## Be<sub>2</sub>OsNi<sub>2</sub>Pa in Cmmm, #65
r2SCAN meta-GGA results
volume per atom: 12.7 Å3/atom

## NaCl-type NaI(100)/trigonal Te(10-10) stack
r2SCAN+rVV10 results
work of separation: 0.218 J m⁻²
minimum distance across the interface d<sub>min</sub>: 3.41 Å
dipole potential step across the interface: -0.0520 eV

## tetragonal KrF<sub>2</sub>(101) deposited on rhombohedral Al<sub>2</sub>O<sub>3</sub>(01-12)
r2SCAN+rVV10 with HSE06 band edges results
ΔE<sub>v</sub> (KrF<sub>2</sub> relative to Al<sub>2</sub>O<sub>3</sub>): -0.716 eV
ΔE<sub>c</sub> (KrF<sub>2</sub> relative to Al<sub>2</sub>O<sub>3</sub>): -4.27 eV

## GaAs(100) contacted by PtSi
r2SCAN meta-GGA results
interface energy E<sub>int</sub>: 0.708 J m⁻²

## Tl2Ge2O7 in Fd-3m
HSE06 hybrid DFT results
calculated direct gap E<sub>g</sub>^dir: 1.41 eV
calculated E<sub>g</sub> (with SOC): 1.34 eV

## I23 Bi12GeO20(100) on I-43d Bi4Ge3O12(100), fit 2
r2SCAN+rVV10 with HSE06 band edges results
ΔE<sub>v</sub> (Bi<sub>12</sub>GeO<sub>20</sub> relative to Bi<sub>4</sub>Ge<sub>3</sub>O<sub>12</sub>): 0.459 eV
ΔE<sub>c</sub> (Bi<sub>12</sub>GeO<sub>20</sub> relative to Bi<sub>4</sub>Ge<sub>3</sub>O<sub>12</sub>): -0.752 eV

## Be2HfF8 in P4/nnc
r2SCAN meta-GGA results
misfit strain for the best symmetry-preserving match to Ge(001): 0.8 %
area of the smallest cell lattice-matched to germanium (001) to within 2%: 32 Å²
epitaxial strain on Ge(001) (best simple symmetry-preserving lattice match): 0.8 %
epitaxial strain on Ge(001) (best simple match): 0.8 %

## rhombohedral Y<sub>2</sub>C(0001)/cubic La(111) stack
r2SCAN+rVV10 results
work of separation: 1.79 J m⁻²
minimum distance across the interface d<sub>min</sub>: 3.97 Å
contact potential: 0.547 eV

## cubic SrF<sub>2</sub>(111) deposited on rhombohedral TlBiS<sub>2</sub>(0001)
r2SCAN+rVV10 with HSE06 band edges results
ΔE<sub>v</sub> (SrF<sub>2</sub> relative to TlBiS<sub>2</sub>): -5.32 eV
ΔE<sub>c</sub> (SrF<sub>2</sub> relative to TlBiS<sub>2</sub>): 3.35 eV

## trigonal SnS<sub>2</sub>(0001) deposited on high-temperature BaGeO<sub>3</sub>(001)
r2SCAN+rVV10 with HSE06 band edges results
ΔE<sub>v</sub> (SnS<sub>2</sub> relative to BaGeO<sub>3</sub>): -0.359 eV
ΔE<sub>c</sub> (SnS<sub>2</sub> relative to BaGeO<sub>3</sub>): -3.58 eV

## cubic SrO(100) deposited on orthorhombic GeSe(001)
r2SCAN+rVV10 with HSE06 band edges results
ΔE<sub>v</sub> (SrO relative to GeSe): -2.44 eV
ΔE<sub>c</sub> (SrO relative to GeSe): 1.00 eV

## Ni4Zn3Al6Si in P63/mmc
r2SCAN meta-GGA results
bulk elastic modulus: 131 GPa

## Cr<sub>7</sub>VSc<sub>4</sub>B<sub>8</sub>C<sub>4</sub> in Amm2, #38
r2SCAN meta-GGA results
remark: the magnetic order is undecided
highest magnetic moment on any atom: 0.87 μ_B
magnetisation μ<sub>0M</sub>: 0.02 T
absolute spin polarisation at the Fermi level: 6 %
energy change from FM to the most stable non-FM ordering: -3 meV per magnetic atom

## cubic Si(110) deposited on cubic LaAlO<sub>3</sub>(110)
r2SCAN+rVV10 with HSE06 band edges results
ΔE<sub>v</sub> (Si relative to LaAlO<sub>3</sub>): 4.40 eV
ΔE<sub>c</sub> (Si relative to LaAlO<sub>3</sub>): 0.644 eV
lab value: the interface of Si with LaAlO3: valence band offset 3.2 eV (in size, film, XPS); the interface of Si with LaAlO3 (amorphous): conduction band offset 1.8 eV (LaAlO3's edge is the higher, derived from valence band offset with 6.2 eV gap)

## a-P<sub>2</sub>Ti<sub>2</sub>O<sub>9</sub> on top of GaN
dielectric-dependent PBE0 results
remark: a learned potential made the glass
calculated E<sub>g</sub> (insulator): 6.04 eV

## TiSi<sub>2</sub>(010) (Cmcm)/rhombohedral ScBO<sub>3</sub>(10-14) stack
r2SCAN+rVV10 results
remark: this method failed a lab check: work of separation
work of separation: 1.15 J m⁻²

## film of cubic LaRu<sub>2</sub>(100) on orthorhombic As<sub>2</sub>O<sub>5</sub>(100)
r2SCAN+rVV10 with HSE06 band edges results
remark: this method failed a lab check: a barrier's change between two metals on one substrate
n-type Schottky barrier height: -0.117 eV
p-type Schottky barrier height: 3.91 eV

## Ga<sub>2</sub>ZnIr<sub>3</sub> in P4/mmm, #123, partner: Cu(111), face: (0 0 1)
r2SCAN+rVV10 results
adhesion energy per unit area on Cu(111) calculated with r2SCAN+rVV10: 4.36 J m⁻²
r2SCAN+rVV10 wetting ratio with Cu(111): 1.17

## Fm-3m NaCl(100) on I-42d CdSnP2(100)
r2SCAN+rVV10 results
work of separation: 0.144 J m⁻²
minimum distance across the interface d<sub>min</sub>: 2.72 Å
dipole potential step across the interface: -0.541 eV

## Pm-3m KMgF3(100) on P63mc InN(10-10)
r2SCAN+rVV10 results
work of separation: 0.829 J m⁻²
minimum distance across the interface d<sub>min</sub>: 2.22 Å
dipole potential step across the interface: -0.698 eV

## film of monoclinic CuAl(11-2) on B3 AlSb(110)
r2SCAN+rVV10 with HSE06 band edges results
remark: this method failed a lab check: a barrier's change between two metals on one substrate
n-type Schottky barrier height: 0.968 eV
p-type Schottky barrier height: 0.586 eV

## fcc Cu(110)/trigonal GeO<sub>2</sub>(10-11) stack
r2SCAN+rVV10 results
minimum distance across the interface d<sub>min</sub>: 2.02 Å
dipole potential step across the interface: -0.868 eV

## bct In(110)/orthorhombic PbO(100) stack, lattice match 2
r2SCAN+rVV10 results
remark: this method failed a lab check: work of separation
work of separation: 0.404 J m⁻²

## Fm-3m CaO(100) on P-3m1 BaMg2Bi2(0001), fit 2
r2SCAN+rVV10 results
work of separation: 0.707 J m⁻²
minimum distance across the interface d<sub>min</sub>: 2.02 Å
dipole potential step across the interface: -1.57 eV

## cubic NaCl(110)/orthorhombic CsS(011) stack
r2SCAN+rVV10 results
work of separation: 0.390 J m⁻²
minimum distance across the interface d<sub>min</sub>: 2.90 Å
dipole potential step across the interface: 1.45 eV

## F-43m BeTe(110) on Aem2 Bi2TeO5(100)
r2SCAN+rVV10 with HSE06 band edges results
ΔE<sub>v</sub> (BeTe relative to Bi<sub>2</sub>TeO<sub>5</sub>): 2.38 eV
ΔE<sub>c</sub> (BeTe relative to Bi<sub>2</sub>TeO<sub>5</sub>): 1.67 eV

## Fm-3m LiH(100) on P-43m Cu3NbS4(100)
r2SCAN+rVV10 with HSE06 band edges results
ΔE<sub>v</sub> (LiH relative to Cu<sub>3</sub>NbS<sub>4</sub>): 0.244 eV
ΔE<sub>c</sub> (LiH relative to Cu<sub>3</sub>NbS<sub>4</sub>): 1.63 eV

## I4/mcm V5Si3(100) on P42/mnm SnO2(100)
r2SCAN+rVV10 results
remark: this method failed a lab check: work of separation
work of separation: 3.95 J m⁻²

## V(110)/LaAlO<sub>3</sub>(11−20) interface
r2SCAN+rVV10 results
remark: this method failed a lab check: a work of adhesion's change between two substrates
work of separation: 2.37 J m⁻²
work of adhesion (capped at twice the metal surface energy): 2.37 J m⁻²
contact angle θ: 101 °

## IrOsEr in Imma, #74
r2SCAN meta-GGA results
D<sub>calc</sub>: 17.31 g cm⁻³
energy relative to competing phases: 27 meV per atom
DOS at the Fermi level: 0.83 per eV per atom

## Ta(111)–1L Sb<sub>2</sub>Te<sub>3</sub> interface
r2SCAN+rVV10 with HSE06 band edges results
remark: the sheet didn't stay whole; this method failed a lab check: a barrier's change between two contacts, against spectra
n-type Schottky barrier height: 0.169 eV
p-type Schottky barrier height: 0.565 eV

## Si(100) contacted by HfN
r2SCAN meta-GGA results
interface energy E<sub>int</sub>: 1.31 J m⁻²